Relaxed structures from a DFT study of Ta at the coincidence interface of W(001) with TiN(001)

They can include metastable forms and reference structures, such as a clean host or a free molecule. Learned potentials proposed many of the starting structures, and made any amorphous part.

A periodic cell (N36TaTi36W70), relaxed in r2SCAN with the first 26 atoms held:
143
Lattice="6.3378 6.3378 0 -6.3378 6.3378 0 -0.3245 -0.1591 23.2528" pbc="T T T"
N -2.118 2.062 18.87
N -2.119 6.201 18.91
Ti 0.068 2.067 19.05
Ti -2.116 4.141 18.964
Ti 2.026 4.206 18.97
Ti -4.272 6.193 19.004
Ti 0.036 6.19 19.003
Ti 2.041 8.398 19.037
Ti 0.068 10.536 18.996
N -4.201 4.13 19.093
N -0.037 4.132 19.072
Ti 4.22 6.175 19.131
N -6.37 6.317 19.1
N 2.133 6.314 19.102
N -4.193 8.297 19.132
N -0.04 8.288 19.119
Ti -2.117 8.389 19.137
N -2.12 10.441 19.359
W -0.519 0.673 21.23
W -3.765 3.986 21.232
W -0.496 3.985 21.228
W 2.596 7.008 21.234
W -3.68 7.329 21.275
W -0.574 7.338 21.261
W 2.849 3.907 21.353
W -0.785 10.265 21.368
W -0.219 0.975 1.125
W -3.383 4.135 1.115
W -0.234 4.134 1.117
W 2.931 4.139 1.149
W -3.401 7.287 1.138
W -0.212 7.288 1.132
W 2.941 7.314 1.128
W -0.211 10.477 1.153
W 1.354 2.548 2.699
W -1.809 2.554 2.677
W -4.975 5.718 2.699
W -1.809 5.713 2.681
W 1.358 5.72 2.697
W 4.529 5.727 2.715
W -1.809 8.885 2.731
W 1.366 8.888 2.699
W -0.226 0.964 4.279
W -3.394 4.134 4.276
W -0.222 4.135 4.284
W 2.946 4.134 4.286
W -3.396 7.3 4.294
W -0.224 7.304 4.282
W 2.943 7.305 4.292
W -0.226 10.473 4.29
W -1.807 2.548 5.845
W -1.808 5.721 5.844
W 1.364 2.547 5.862
W -4.984 5.719 5.868
W 1.364 5.722 5.861
W 4.524 5.717 5.881
W -1.813 8.89 5.886
W 1.354 8.888 5.867
W -0.225 0.968 7.432
W -3.387 4.135 7.424
W -0.208 4.135 7.441
W 2.938 4.134 7.436
W -0.224 7.3 7.432
W -0.235 10.471 7.442
W -3.402 7.3 7.462
W 2.935 7.308 7.464
W -1.783 2.575 8.988
W -4.983 5.708 9.044
W -1.784 5.695 8.984
W 1.355 8.9 9.045
W 1.338 2.558 9.064
W 1.338 5.71 9.063
W 4.497 5.747 9.061
W -1.841 8.858 9.064
W -0.299 1.155 10.549
W -3.068 4.137 10.54
W 2.84 4.135 10.536
W -3.455 7.145 10.572
W -0.301 7.108 10.551
W 2.885 7.46 10.572
Ta -0.233 10.472 10.558
N -2.18 4.133 12.521
N -0.043 1.97 12.556
Ti -0.026 4.132 12.581
N 2.149 4.131 12.597
N -0.043 6.293 12.559
Ti -2.098 2.057 12.679
Ti -2.1 6.21 12.685
Ti 2.036 6.178 12.69
N -4.184 6.317 12.682
N 2.153 8.287 12.682
Ti -4.304 8.423 12.688
N -0.014 10.469 12.716
Ti -4.298 4.128 12.803
Ti -6.292 6.185 12.811
N 4.24 6.21 12.838
N -2.097 8.391 12.847
Ti 0.047 8.415 12.807
Ti -2.072 10.468 12.837
Ti -0.01 2.019 14.736
Ti -2.126 4.132 14.723
N -0.01 4.133 14.688
Ti -0.012 6.246 14.748
N -2.11 2.033 14.786
N -4.224 4.133 14.824
Ti 2.108 4.132 14.803
N -2.11 6.232 14.791
N 2.098 6.236 14.823
Ti -4.189 6.284 14.796
Ti 4.193 6.286 14.795
Ti -2.145 8.32 14.802
Ti 2.148 8.32 14.789
N -4.241 8.368 14.828
N -6.341 6.254 14.857
N -0.003 8.351 14.859
N -2.121 10.47 14.889
Ti -0.011 10.469 14.862
N 0.007 2.028 16.91
Ti -4.213 4.12 16.907
N -2.113 4.133 16.876
Ti -0.021 4.12 16.87
N 2.105 4.132 16.917
N -0.003 6.242 16.898
N -4.229 6.251 16.918
N 2.099 8.356 16.927
Ti -2.106 1.985 16.964
N 4.222 6.227 16.976
Ti -6.369 6.282 16.962
Ti -2.112 6.294 16.952
Ti 2.132 6.269 16.969
Ti -0.04 8.345 16.979
Ti -4.202 8.36 16.99
N -2.118 8.376 16.987
Ti -2.122 10.461 17.02
N -0.006 10.47 16.959
W -2.131 2.384 22.718
W -5.289 5.551 22.75
W -2.129 5.564 22.722
W 1.026 5.551 22.746
W 1.019 2.394 22.762
W 4.202 5.59 22.837
W 1.055 8.734 22.763
W -2.132 8.703 22.9

A periodic cell (N36TaTi36W70), relaxed in r2SCAN with the first 26 atoms held:
143
Lattice="6.3378 6.3378 0 -6.3378 6.3378 0 -0.3245 -0.1591 23.2528" pbc="T T T"
N -2.118 2.062 18.87
N -2.119 6.201 18.91
Ti 0.068 2.067 19.05
Ti -2.116 4.141 18.964
Ti 2.026 4.206 18.97
Ti -4.272 6.193 19.004
Ti 0.036 6.19 19.003
Ti 2.041 8.398 19.037
Ti 0.068 10.536 18.996
N -4.201 4.13 19.093
N -0.037 4.132 19.072
Ti 4.22 6.175 19.131
N -6.37 6.317 19.1
N 2.133 6.314 19.102
N -4.193 8.297 19.132
N -0.04 8.288 19.119
Ti -2.117 8.389 19.137
N -2.12 10.441 19.359
W -0.519 0.673 21.23
W -3.765 3.986 21.232
W -0.496 3.985 21.228
W 2.596 7.008 21.234
W -3.68 7.329 21.275
W -0.574 7.338 21.261
W 2.849 3.907 21.353
W -0.785 10.265 21.368
W -0.221 0.979 1.127
W -3.384 4.14 1.119
W -0.235 4.138 1.117
W -3.403 7.291 1.139
W -0.214 7.293 1.135
W 2.939 7.319 1.129
W 2.93 4.143 1.151
W -0.212 10.481 1.154
W -1.811 2.56 2.68
W 1.352 2.554 2.702
W -4.977 5.725 2.705
W -1.811 5.719 2.686
W 1.356 5.726 2.7
W 4.527 5.733 2.721
W -1.811 8.891 2.736
W 1.365 8.895 2.704
W -0.227 0.973 4.283
W -3.396 4.143 4.282
W -0.224 4.142 4.283
W 2.944 4.142 4.291
W -3.398 7.309 4.292
W -0.226 7.312 4.287
W 2.942 7.314 4.293
W -0.227 10.481 4.294
W -1.812 2.558 5.847
W 1.363 2.555 5.874
W -4.986 5.727 5.882
W -1.812 5.733 5.85
W 1.361 5.734 5.862
W 4.522 5.729 5.894
W -1.814 8.9 5.898
W 1.352 8.899 5.879
W -0.227 0.972 7.44
W -3.397 4.143 7.435
W 2.942 4.148 7.444
W -0.225 4.159 7.425
W -0.222 7.321 7.442
W -0.235 10.481 7.442
W -3.39 7.302 7.46
W 2.931 7.322 7.461
W -1.797 2.577 8.987
W -1.782 5.707 8.985
Ta 1.326 2.59 9.113
W -4.994 5.712 9.081
W 1.345 5.737 9.054
W 4.507 5.75 9.079
W -1.828 8.889 9.094
W 1.336 8.933 9.078
W -0.233 10.485 10.536
W -0.357 1.135 10.583
W -3.058 4.156 10.552
W 2.858 4.22 10.57
W -0.294 7.104 10.561
W -3.422 7.161 10.583
W 2.869 7.474 10.583
N -2.177 4.127 12.528
N -0.048 1.963 12.568
Ti -0.025 4.128 12.572
N 2.148 4.131 12.613
N -0.041 6.285 12.562
Ti -2.1 2.054 12.688
Ti -2.098 6.198 12.689
Ti 2.039 6.174 12.694
N -4.188 6.309 12.678
N 2.153 8.281 12.677
Ti -4.31 8.421 12.692
N -0.012 10.459 12.693
Ti -4.305 4.111 12.794
Ti -6.291 6.166 12.802
N 4.249 6.198 12.842
N -2.104 8.377 12.827
Ti 0.045 8.415 12.791
Ti -2.061 10.449 12.818
Ti -0.01 2.015 14.737
Ti -2.129 4.128 14.724
N -0.011 4.128 14.689
Ti -0.013 6.242 14.746
N -2.112 2.026 14.79
N -4.226 4.127 14.82
Ti 2.109 4.13 14.801
N -2.111 6.227 14.791
N 2.098 6.233 14.825
Ti -4.192 6.276 14.79
Ti 4.194 6.276 14.791
Ti -2.148 8.315 14.796
Ti 2.143 8.316 14.786
N -4.242 8.363 14.826
N -6.341 6.248 14.856
N -0.005 8.346 14.852
N -2.12 10.463 14.883
Ti -0.01 10.461 14.864
N 0.007 2.025 16.911
Ti -4.213 4.118 16.905
N -2.113 4.131 16.877
Ti -0.021 4.118 16.872
N 2.105 4.13 16.917
N -4.23 6.249 16.917
N -0.003 6.24 16.897
N 2.099 8.353 16.924
Ti -2.107 1.983 16.963
N 4.222 6.224 16.975
Ti -6.369 6.279 16.961
Ti -2.114 6.292 16.951
Ti 2.133 6.266 16.97
Ti -0.042 8.341 16.976
Ti -4.202 8.357 16.987
N -2.118 8.373 16.983
Ti -2.123 10.457 17.016
N -0.008 10.467 16.953
W -2.132 2.387 22.72
W -2.13 5.567 22.724
W 1.024 5.554 22.748
W 1.018 2.396 22.764
W -5.289 5.553 22.753
W 4.201 5.592 22.84
W 1.053 8.736 22.766
W -2.133 8.706 22.903

A slab (N36TaTi36W71), relaxed in r2SCAN with the first 26 atoms held:
144
Lattice="6.3378 6.3378 0 -6.3378 6.3378 0 0 0 34.14" pbc="T T F"
N 4.22 8.4 12.74
Ti -2.116 4.141 12.835
Ti 2.026 4.206 12.84
N -2.119 6.201 12.781
Ti 0.068 2.067 12.921
N -0.037 4.132 12.942
Ti -4.272 6.193 12.874
Ti 0.036 6.19 12.873
Ti 2.041 8.398 12.907
Ti 0.068 10.536 12.866
Ti 4.22 6.175 13.001
N 2.133 6.314 12.973
N 6.306 6.317 12.971
N -4.193 8.297 13.003
N -0.04 8.288 12.989
Ti -2.117 8.389 13.007
N 2.137 10.468 12.963
N -2.12 10.441 13.229
W -0.519 0.673 15.1
W -3.765 3.986 15.102
W -0.496 3.985 15.098
W 2.596 7.008 15.104
W -3.68 7.329 15.145
W -0.574 7.338 15.132
W 2.849 3.907 15.223
W -0.785 10.265 15.238
N -0.006 2.019 6.5
N -2.118 4.13 6.495
N 2.115 4.129 6.529
N -4.228 6.248 6.506
N -0.008 6.248 6.504
N 4.22 6.244 6.501
N -2.118 8.356 6.508
N 2.109 8.357 6.502
N -0.013 10.467 6.53
Ti 4.22 8.357 6.644
Ti -0.005 4.13 6.668
Ti -2.118 6.245 6.652
Ti 2.112 6.245 6.678
Ti -4.227 8.355 6.68
Ti -0.008 8.356 6.681
Ti -2.117 10.469 6.691
Ti 2.108 10.469 6.669
Ti -0.009 12.582 6.679
N -2.118 6.246 8.645
N 4.22 8.355 8.639
Ti 0.002 2.018 8.665
Ti -2.118 4.134 8.657
N -0.006 4.13 8.655
Ti 2.105 4.136 8.713
Ti -4.238 6.241 8.677
Ti 0.003 6.241 8.675
N 2.113 6.247 8.68
Ti 4.221 6.242 8.659
N -4.227 8.359 8.685
Ti -2.118 8.358 8.667
N -0.009 8.359 8.685
Ti 2.101 8.357 8.668
N -2.117 10.47 8.699
Ti -0.002 10.473 8.714
N 2.108 10.468 8.659
N -0.01 12.584 8.683
Ti -0.018 4.121 10.746
N 0.006 2.024 10.804
N -2.119 4.133 10.767
N 2.114 4.133 10.808
N -4.233 6.245 10.793
N -0.003 6.246 10.791
N 4.22 6.23 10.835
Ti -2.118 6.288 10.802
Ti 2.136 6.277 10.796
Ti -4.198 8.348 10.82
Ti -0.041 8.347 10.816
Ti 4.224 8.325 10.817
N -2.118 8.374 10.847
N 2.097 8.361 10.803
Ti -2.116 10.46 10.844
N -0.012 10.47 10.82
Ti 2.116 10.46 10.755
Ti -0.033 12.614 10.8
W -2.131 2.385 16.594
W 1.019 2.396 16.636
W -5.287 5.553 16.623
W -2.129 5.565 16.599
W 1.024 5.553 16.619
W 1.055 8.736 16.636
W 4.203 5.591 16.711
W -2.131 8.705 16.776
W -3.705 3.977 18.247
W -0.557 3.977 18.247
W -0.543 0.818 18.257
W 2.607 3.981 18.28
W -3.725 7.13 18.267
W -0.537 7.13 18.264
W 2.617 7.156 18.257
W -0.533 10.32 18.283
W -2.13 2.398 19.811
W 1.031 2.392 19.83
W -5.296 5.562 19.83
W -2.13 5.555 19.817
W 1.036 5.562 19.829
W 4.207 5.569 19.846
W 1.045 8.73 19.83
W -2.13 8.729 19.861
W -0.546 0.809 21.417
W -3.715 3.976 21.415
W -0.546 3.978 21.418
W 2.62 3.976 21.425
W -3.714 7.147 21.423
W -0.545 7.143 21.42
W 2.624 7.149 21.421
W -0.545 10.317 21.425
W -2.128 2.394 22.994
W 1.039 2.394 23
W -5.297 5.564 23.002
W -2.129 5.562 22.996
W 1.038 5.562 22.997
W 4.207 5.563 23.005
W -2.129 8.731 23.01
W 1.04 8.73 23
W -0.556 0.798 24.58
W -3.724 3.968 24.58
W -0.534 3.989 24.594
W 2.611 3.968 24.581
W -0.554 7.134 24.58
W -3.701 7.158 24.588
W 2.629 7.152 24.588
W -0.533 10.328 24.579
W -2.107 2.416 26.162
W 1.021 2.371 26.177
W -2.151 5.544 26.176
W 4.189 5.539 26.173
W -5.273 5.587 26.179
W 1.064 5.588 26.184
W 1.016 8.712 26.17
W -2.1 8.761 26.169
W 2.469 3.785 27.645
W -0.737 6.995 27.644
W 5.593 6.959 27.654
W -3.519 7.34 27.658
W 2.815 7.341 27.658
W 2.438 10.115 27.653
W -0.356 10.502 27.655
Ta -0.391 4.135 27.764

A slab (N36TaTi36W70), relaxed in r2SCAN with the first 26 atoms held:
143
Lattice="6.3378 6.3378 0 -6.3378 6.3378 0 0 0 34.14" pbc="T T F"
N 4.22 8.4 12.74
Ti -2.116 4.141 12.835
Ti 2.026 4.206 12.84
N -2.119 6.201 12.781
Ti 0.068 2.067 12.921
N -0.037 4.132 12.942
Ti -4.272 6.193 12.874
Ti 0.036 6.19 12.873
Ti 2.041 8.398 12.907
Ti 0.068 10.536 12.866
Ti 4.22 6.175 13.001
N 2.133 6.314 12.973
N 6.306 6.317 12.971
N -4.193 8.297 13.003
N -0.04 8.288 12.989
Ti -2.117 8.389 13.007
N 2.137 10.468 12.963
N -2.12 10.441 13.229
W -0.519 0.673 15.1
W -3.765 3.986 15.102
W -0.496 3.985 15.098
W 2.596 7.008 15.104
W -3.68 7.329 15.145
W -0.574 7.338 15.132
W 2.849 3.907 15.223
W -0.785 10.265 15.238
N -0.006 2.019 6.5
N -2.118 4.13 6.495
N 2.115 4.129 6.528
N -4.228 6.248 6.506
N -0.008 6.249 6.504
N 4.22 6.244 6.501
N -2.118 8.357 6.508
N 2.109 8.357 6.502
N -0.012 10.467 6.53
Ti 4.22 8.357 6.644
Ti -0.005 4.13 6.667
Ti -2.119 6.245 6.652
Ti 2.112 6.245 6.678
Ti -4.227 8.356 6.68
Ti -0.009 8.356 6.68
Ti -2.117 10.47 6.69
Ti 2.108 10.469 6.669
Ti -0.009 12.583 6.679
N -2.118 6.246 8.645
N 4.22 8.356 8.639
Ti 0.002 2.018 8.665
Ti -2.118 4.134 8.656
N -0.006 4.13 8.655
Ti 2.105 4.137 8.713
Ti -4.238 6.241 8.677
Ti 0.003 6.241 8.674
N 2.113 6.247 8.68
Ti 4.22 6.242 8.66
N -4.227 8.359 8.685
Ti -2.118 8.358 8.667
N -0.009 8.36 8.684
Ti 2.101 8.357 8.668
N -2.117 10.47 8.699
Ti -0.002 10.474 8.714
N 2.107 10.468 8.659
N -0.01 12.584 8.683
Ti -0.018 4.121 10.746
N 0.007 2.024 10.804
N -2.119 4.133 10.767
N 2.114 4.133 10.808
N -4.233 6.245 10.794
N -0.003 6.246 10.79
N 4.22 6.23 10.835
Ti -2.118 6.288 10.802
Ti 2.136 6.277 10.796
Ti -4.198 8.348 10.82
Ti -0.041 8.347 10.816
Ti 4.224 8.325 10.817
N -2.118 8.374 10.847
N 2.097 8.361 10.803
Ti -2.116 10.46 10.844
N -0.012 10.47 10.82
Ti 2.116 10.46 10.755
Ti -0.033 12.614 10.801
W -2.131 2.385 16.593
W 1.019 2.395 16.636
W -5.287 5.552 16.622
W -2.129 5.564 16.599
W 1.024 5.551 16.62
W 1.055 8.734 16.637
W 4.203 5.591 16.712
W -2.131 8.705 16.777
W -3.707 3.975 18.247
W -0.558 3.975 18.248
W -0.543 0.815 18.257
W 2.606 3.98 18.278
W -3.725 7.127 18.269
W -0.537 7.128 18.261
W 2.616 7.154 18.261
W -0.534 10.317 18.285
W -2.133 2.393 19.811
W 1.03 2.388 19.83
W -5.298 5.558 19.828
W -2.133 5.552 19.818
W 1.035 5.559 19.834
W 4.207 5.566 19.847
W 1.043 8.727 19.832
W -2.132 8.725 19.863
W -0.549 0.805 21.415
W -3.717 3.972 21.413
W -0.548 3.974 21.424
W 2.621 3.972 21.418
W -3.717 7.142 21.425
W -0.548 7.14 21.413
W 2.621 7.144 21.424
W -0.547 10.312 21.427
W -2.129 2.391 22.987
W 1.033 2.392 22.995
W -5.299 5.559 22.992
W -2.128 5.554 22.993
W 1.031 5.552 23.007
W 4.201 5.557 23.006
W -2.136 8.722 23.011
W 1.036 8.721 23.001
W -0.554 0.814 24.571
W -3.707 3.966 24.57
W -0.541 3.98 24.618
W 2.598 3.963 24.559
W -0.556 7.118 24.558
W 2.619 7.14 24.594
W -3.697 7.159 24.598
W -0.548 10.309 24.576
W -2.117 2.404 26.145
W -5.279 5.58 26.126
W 1.043 2.399 26.189
W 4.173 5.523 26.17
W -2.12 5.564 26.189
W 1.033 5.555 26.222
W -2.124 8.735 26.205
W 1.003 8.694 26.168
W 2.609 3.931 27.57
W 5.642 6.944 27.626
W -0.587 7.132 27.57
W 2.811 7.335 27.641
W 2.423 10.164 27.625
W -0.329 10.527 27.65
Ta -3.694 7.165 27.711

A slab (N36TaTi36W70), relaxed in r2SCAN with the first 26 atoms held:
143
Lattice="6.3378 6.3378 0 -6.3378 6.3378 0 0 0 34.14" pbc="T T F"
N 4.22 8.4 12.74
Ti -2.116 4.141 12.835
Ti 2.026 4.206 12.84
N -2.119 6.201 12.781
Ti 0.068 2.067 12.921
N -0.037 4.132 12.942
Ti -4.272 6.193 12.874
Ti 0.036 6.19 12.873
Ti 2.041 8.398 12.907
Ti 0.068 10.536 12.866
Ti 4.22 6.175 13.001
N 2.133 6.314 12.973
N 6.306 6.317 12.971
N -4.193 8.297 13.003
N -0.04 8.288 12.989
Ti -2.117 8.389 13.007
N 2.137 10.468 12.963
N -2.12 10.441 13.229
W -0.519 0.673 15.1
W -3.765 3.986 15.102
W -0.496 3.985 15.098
W 2.596 7.008 15.104
W -3.68 7.329 15.145
W -0.574 7.338 15.132
W 2.849 3.907 15.223
W -0.785 10.265 15.238
N -0.006 2.019 6.5
N -2.118 4.13 6.495
N 2.115 4.129 6.529
N -4.228 6.248 6.506
N -0.008 6.249 6.504
N 4.22 6.244 6.501
N -2.118 8.357 6.508
N 2.108 8.357 6.502
N -0.013 10.467 6.53
Ti 4.22 8.357 6.644
Ti -0.006 4.13 6.667
Ti -2.119 6.245 6.652
Ti 2.111 6.245 6.678
Ti -4.227 8.356 6.68
Ti -0.009 8.356 6.681
Ti -2.117 10.47 6.691
Ti 2.108 10.469 6.669
Ti -0.009 12.583 6.679
N -2.118 6.246 8.644
N 4.22 8.356 8.639
Ti 0.002 2.018 8.665
Ti -2.118 4.134 8.656
N -0.006 4.13 8.655
Ti 2.105 4.137 8.713
Ti -4.238 6.241 8.677
Ti 0.003 6.241 8.674
N 2.113 6.247 8.68
Ti 4.221 6.242 8.659
N -4.227 8.359 8.685
Ti -2.118 8.358 8.667
N -0.009 8.36 8.684
Ti 2.1 8.357 8.668
N -2.117 10.47 8.699
Ti -0.002 10.474 8.714
N 2.107 10.468 8.659
N -0.01 12.584 8.683
Ti -0.018 4.121 10.746
N 0.006 2.024 10.804
N -2.119 4.133 10.767
N 2.114 4.133 10.808
N -4.233 6.245 10.794
N -0.003 6.246 10.791
N 4.22 6.23 10.835
Ti -2.118 6.288 10.802
Ti 2.135 6.277 10.796
Ti -4.198 8.348 10.82
Ti -0.041 8.347 10.816
Ti 4.224 8.325 10.817
N -2.118 8.374 10.847
N 2.097 8.361 10.803
Ti -2.116 10.46 10.844
N -0.012 10.47 10.819
Ti 2.116 10.46 10.755
Ti -0.033 12.614 10.8
W -2.13 2.388 16.593
W 1.019 2.397 16.637
W -5.286 5.555 16.623
W -2.128 5.566 16.599
W 1.024 5.553 16.62
W 1.056 8.737 16.637
W 4.203 5.593 16.711
W -2.13 8.707 16.778
W -3.706 3.979 18.247
W -0.557 3.979 18.248
W -0.542 0.819 18.257
W 2.607 3.984 18.277
W -3.724 7.131 18.267
W -0.536 7.132 18.261
W 2.617 7.158 18.261
W -0.533 10.321 18.285
W -2.132 2.399 19.811
W 1.031 2.394 19.832
W -5.297 5.563 19.831
W -2.131 5.558 19.819
W 1.037 5.565 19.832
W 4.208 5.571 19.846
W 1.044 8.733 19.831
W -2.13 8.731 19.864
W -0.549 0.812 21.415
W -3.715 3.978 21.414
W -0.547 3.98 21.425
W 2.623 3.98 21.418
W -3.715 7.149 21.419
W -0.545 7.147 21.412
W 2.623 7.151 21.427
W -0.545 10.32 21.425
W -2.129 2.398 22.985
W 1.032 2.401 23
W -5.297 5.567 22.998
W -2.125 5.559 22.997
W 1.034 5.562 23.006
W 4.203 5.568 23.004
W -2.132 8.733 23.012
W 1.041 8.73 22.998
W -0.554 0.826 24.573
W -3.701 3.973 24.572
W -0.546 3.981 24.622
W 2.603 3.971 24.555
W -0.556 7.129 24.554
W 2.621 7.148 24.609
W -3.695 7.168 24.569
W -0.545 10.319 24.572
W -5.267 5.599 26.135
W -2.113 2.415 26.159
W 1.064 2.4 26.197
W 4.182 5.529 26.166
W -2.126 5.592 26.196
W 1.03 5.558 26.212
W -2.131 8.735 26.213
W 1.001 8.711 26.164
W 2.625 3.964 27.567
W 5.676 6.952 27.625
W -3.706 7.155 27.582
W -0.56 7.155 27.567
W 2.423 10.207 27.625
W -0.338 10.524 27.64
Ta 2.773 7.305 27.762

A slab (N36TaTi36W71), relaxed in r2SCAN with the first 26 atoms held:
144
Lattice="6.3378 6.3378 0 -6.3378 6.3378 0 0 0 34.14" pbc="T T F"
N 4.22 8.4 12.74
Ti -2.116 4.141 12.835
Ti 2.026 4.206 12.84
N -2.119 6.201 12.781
Ti 0.068 2.067 12.921
N -0.037 4.132 12.942
Ti -4.272 6.193 12.874
Ti 0.036 6.19 12.873
Ti 2.041 8.398 12.907
Ti 0.068 10.536 12.866
Ti 4.22 6.175 13.001
N 2.133 6.314 12.973
N 6.306 6.317 12.971
N -4.193 8.297 13.003
N -0.04 8.288 12.989
Ti -2.117 8.389 13.007
N 2.137 10.468 12.963
N -2.12 10.441 13.229
W -0.519 0.673 15.1
W -3.765 3.986 15.102
W -0.496 3.985 15.098
W 2.596 7.008 15.104
W -3.68 7.329 15.145
W -0.574 7.338 15.132
W 2.849 3.907 15.223
W -0.785 10.265 15.238
Ta -0.031 10.466 4.729
N -0.006 2.026 6.492
N -2.114 4.132 6.488
N 2.103 4.13 6.517
N -0.008 6.24 6.495
N -4.205 6.272 6.541
N 4.195 6.271 6.541
N -2.143 8.332 6.546
N 2.133 8.332 6.537
Ti -0.013 8.293 6.584
Ti -2.177 10.466 6.585
N -0.01 10.471 6.634
Ti 2.161 10.47 6.579
Ti -0.011 12.645 6.587
Ti -0.005 4.131 6.673
Ti -2.126 6.245 6.66
Ti 2.112 6.249 6.683
Ti -4.228 8.351 6.685
Ti 4.213 8.358 6.653
N -2.122 6.249 8.648
N 4.217 8.353 8.643
Ti -0.013 10.47 8.611
Ti 0 2.021 8.669
Ti -2.121 4.133 8.663
N -0.003 4.132 8.658
Ti 2.117 4.135 8.713
Ti -4.254 6.225 8.681
Ti 0 6.244 8.677
Ti 4.234 6.225 8.667
N 2.115 6.25 8.68
N -4.224 8.357 8.687
Ti -2.105 8.377 8.674
N -0.008 8.354 8.678
Ti 2.085 8.375 8.672
N -2.124 10.47 8.694
N 2.108 10.47 8.656
N -0.01 12.588 8.676
Ti -0.018 4.121 10.743
N 0.006 2.016 10.802
N -2.125 4.134 10.766
N 2.118 4.134 10.805
N -4.232 6.247 10.793
N 4.219 6.23 10.835
Ti -2.118 6.291 10.803
N -0.004 6.254 10.788
Ti 2.133 6.276 10.794
Ti -4.199 8.349 10.818
Ti 4.223 8.325 10.817
N -2.119 8.375 10.848
Ti -0.042 8.358 10.845
N 2.097 8.36 10.802
N -0.013 10.471 10.8
Ti 2.105 10.459 10.783
Ti -0.035 12.607 10.828
Ti -2.107 10.46 10.892
W -2.131 2.386 16.594
W 1.019 2.395 16.636
W -5.288 5.553 16.624
W -2.129 5.565 16.6
W 1.024 5.552 16.619
W 1.054 8.734 16.639
W 4.201 5.592 16.711
W -2.132 8.705 16.777
W -3.707 3.976 18.247
W -0.558 3.976 18.247
W -0.544 0.816 18.257
W 2.606 3.981 18.278
W -3.726 7.128 18.265
W -0.537 7.129 18.261
W 2.616 7.155 18.26
W -0.534 10.318 18.283
W -2.134 2.395 19.811
W 1.029 2.389 19.831
W -5.299 5.559 19.831
W -2.133 5.553 19.819
W 1.035 5.561 19.833
W 4.206 5.567 19.847
W 1.042 8.729 19.832
W -2.132 8.727 19.864
W -0.55 0.807 21.415
W -3.717 3.973 21.413
W -0.548 3.975 21.421
W 2.62 3.975 21.417
W -3.717 7.144 21.419
W -0.547 7.142 21.412
W 2.621 7.146 21.425
W -0.547 10.314 21.422
W -2.131 2.392 22.987
W 1.031 2.394 22.999
W -5.3 5.561 23
W -2.128 5.554 22.997
W 1.031 5.555 23.007
W 4.201 5.56 23.007
W -2.134 8.726 23.013
W 1.037 8.724 23.002
W -0.553 0.818 24.573
W -3.706 3.97 24.572
W -0.542 3.981 24.613
W 2.6 3.963 24.555
W -0.559 7.121 24.555
W 2.618 7.142 24.597
W -3.698 7.16 24.573
W -0.548 10.311 24.57
W -2.112 2.411 26.147
W -5.272 5.59 26.145
W 1.053 2.393 26.197
W 4.171 5.519 26.168
W -2.13 5.575 26.199
W 1.028 5.551 26.218
W -2.132 8.728 26.214
W 0.996 8.695 26.169
W 2.611 3.946 27.571
W 5.628 6.954 27.629
W -0.573 7.133 27.571
W -3.697 7.164 27.584
W 2.813 7.337 27.645
W 2.433 10.154 27.628
W -0.343 10.52 27.639
